formula  space group  method  remark  result  expt.
ordered Cd0.2Zn0.8Te  P3m1  AM05  -  hole effective mass (harmonic mean over directions) 0.296 m_e  -
NaCl-type CaSe  -  TASK  doubtful: the run may have ended in a false, metastable or unconverged electronic or spin state  calculated band gap 3.5 eV  band gap 3.85 eV (NaCl structure, 2 K, indirect, X-Gamma)
BMg3N3  P4/mmm  MACE-MPA-0 (machine-learned potential)  -  lowest zone-center optical phonon frequency (negative if imaginary) 131.8 cm^-1  -
ScMnGe  P-62m  HSE06  -  calculated band gap 0.0 eV  -